DFT results

Crystal; Symmetry; System; Method; Result
CrTlO3; Pnma, orthorhombic; (121) surface plane, O-terminated, with 2 O beneath; r2SCAN+U; outward relaxation of surface O atoms relative to the slab center -0.20 Å
rock-salt LuSe; Fm-3m; (100) surface, ending in LuSe over LuSe; r²SCAN; surface energy σ 0.42 J m-2
Al2BeSiN4; I-42m, tetragonal; v(Be), growth conditions giving the lowest defect formation energy; r2SCAN with HSE06 band edges; "ΔE_f(q = +4) with the Fermi energy at the VBM 3.66 eV; ΔE_f(q = -1) with the Fermi energy at the VBM 6.74 eV; ΔE_f(q = -2) with the Fermi energy at the VBM 9.31 eV"
AlCa3N3; P21/c, monoclinic; Ca(Al); r2SCAN with HSE06 band edges; "0–0 transition energy for electron capture starting from charge state 0 2.85 eV; E_rel (e⁻ capture at q = 0) 0.55 eV; average phonon energy for electron capture in charge state 0 52 meV; lower-bound estimate of the Huang–Rhys parameter S for electron trapping in charge state 0 10.5; classical ΔE_b for nonradiative electron capture at charge 0 2.40 eV; free-to-bound emission peak (radiative electron capture, initial q = 0) 2.30 eV"